First-principles data

At the HISS level, osmium on the silicon site (Os<sub>Si</sub>) in 4H-carborundum [No. 186] (Si site with quasi-cubic stacking, spin magnetic moments of 1 μB in the +1 charge state and 0 μB in the 0 charge state, with the 0 state in a metastable atomic configuration) (remark: such values missed their lab check) shows a relaxation energy (charge +1, from the geometry of charge 0) of 0.27 eV, a Huang Rhys factor (charge +1, from the geometry of charge 0) of 3.3, an effective phonon energy (charge +1, along the +1/0 configuration coordinate) of 70 meV, a relaxation energy (charge 0, from the geometry of charge +1) of 0.27 eV, a Huang Rhys factor (charge 0, from the geometry of charge +1) of 3.3 and an effective phonon energy (charge 0, along the +1/0 configuration coordinate) of 70 meV.
According to scalar-relativistic MP2, an isolated Cr⁰–Mo⁰ atom pair (lowest-energy spin-unrestricted solution found) (remark: less sure, as one determinant describes the pair poorly; unlike r2SCAN's) has a net number of unpaired spins (0.5 Å apart) of 2 and a net number of unpaired spins (1.6 Å apart) of 2.